Task: estimate the r²SCAN result for Co4PdPt3 (space group No. 12).
Answer: site moments (Pd) 0.30 μB

Q: What does r²SCAN give for UCr2Al20 (space group No. 227)?
A: The site moments (U) is 2.12 μB and the site moments (Cr) is 1.80 μB.

Q: What does r²SCAN give for Ca4NiPt (space group No. 15)?
A: The site moments (Ni) is 0.20 μB.

Q: What does r²SCAN+U give for CuNiRhO4 (space group No. 74)?
A: The site moments (Cu) is 0.57 μB, the site moments (Ni) is -1.53 μB and the site moments (Rh) is 0.45 μB.

Task: estimate the r²SCAN result for Ba2AcRhO6 (space group No. 12).
Answer: site moments (Rh) 0.97 μB

Q: What does r²SCAN give for CrRhPt2 (space group No. 123)?
A: The site moments (Cr) is 2.90 μB, the site moments (Rh) is -0.34 μB and the site moments (Pt) is -0.13 μB.

Q: What does r²SCAN give for Am3CmZr4O14 (space group No. 166)?
A: The site moments (Am) is 5.41 μB and the site moments (Cm) is -6.37 μB.

Q: What does r²SCAN+rVV10 give for C28H28MnN6O12 (space group P-1)?
A: The site moments (Mn) is 4.20 μB.

Task: estimate the r²SCAN+rVV10 result for Ba8Rh2N (space group C2/m).
Answer: site moments (Rh) -0.05 μB

Task: estimate the r²SCAN result for CdAmTiSbO7 (space group Imma).
Answer: site moments (Am) 5.37 μB

Q: What does r²SCAN+U give for RbPuGe2Cl8 (space group No. 2)?
A: The site moments (Pu) is 4.70 μB.

Task: estimate the r²SCAN+U result for TlMnMoF6 (space group No. 163).
Answer: site moments (Mn) 4.29 μB, site moments (Mo) 1.77 μB and site moments (F) 0.05 μB

Task: estimate the r²SCAN result for EuNb2V2O11 (space group R-3m).
Answer: site moments (Eu) 6.57 μB, site moments (Nb) 0.04 μB and site moments (V) 0.03 μB

Task: estimate the r²SCAN result for Sc3Co2Ni (space group No. 123).
Answer: site moments (Co) 1.22 μB and site moments (Ni) 0.19 μB

Q: What does r²SCAN give for ZrTi2PtN (space group P4/mmm)?
A: The site moments (Ti) is 0.05 μB.

Q: What does r²SCAN give for La4CuN2 (space group Cmcm)?
A: The site moments (Cu) is 0.03 μB.

Q: What does r²SCAN give for FeCo7 (space group Pmmm)?
A: The site moments (Fe) is 2.90 μB.

Task: estimate the r²SCAN+U result for K2NpF6 (space group No. 71).
Answer: site moments (Np) 2.60 μB

Q: What does r²SCAN+U give for MnPtO4 (space group No. 65)?
A: The site moments (Mn) is 2.77 μB.

Q: What does r²SCAN give for K3Na2AgF9 (space group No. 12)?
A: The site moments (Ag) is 0.53 μB.

Q: What does r²SCAN+U+rVV10 give for W2NCl8 (space group No. 2)?
A: The site moments (W) is 0.26 μB and the site moments (N) is -0.23 μB.

Task: estimate the r²SCAN+U+rVV10 result for CsSn2VBr8 (space group No. 2).
Answer: site moments (V) 1.87 μB

Task: estimate the r²SCAN+rVV10 result for Ca3P (space group Pnma).
Answer: site moments (P) 0.06 μB

Task: estimate the r²SCAN+U result for Cu2NiV3(PO4)6 (space group No. 1).
Answer: site moments (Ni) 1.71 μB

Task: estimate the r²SCAN result for Y2NpO6 (space group No. 136).
Answer: site moments (Np) 1.03 μB

Q: What does r²SCAN give for YbPdF6 (space group No. 148)?
A: The site moments (Yb) is 0.89 μB and the site moments (Pd) is -0.60 μB.

Q: What does r²SCAN give for CuPtAsO6 (space group No. 163)?
A: The site moments (Cu) is 0.86 μB, the site moments (Pt) is 0.18 μB and the site moments (O) is 0.14 μB.

Task: estimate the r²SCAN+U result for CeCrTiO6 (space group No. 102).
Answer: site moments (Ce) 0.06 μB, site moments (Cr) 1.78 μB and site moments (Ti) 0.05 μB

Task: estimate the r²SCAN+rVV10 result for CaTiSb3 (space group Pbcm).
Answer: site moments (Ti) 0.14 μB

Q: What does r²SCAN give for VNi3Pt4 (space group No. 139)?
A: The site moments (V) is -0.81 μB and the site moments (Pt) is 0.20 μB.

Task: estimate the r²SCAN result for VFeRh2 (space group No. 123).
Answer: site moments (V) -1.34 μB, site moments (Fe) 3.18 μB and site moments (Rh) 0.42 μB

Task: estimate the r²SCAN result for Ba8Ni2Cu (space group No. 12).
Answer: site moments (Ni) 0.03 μB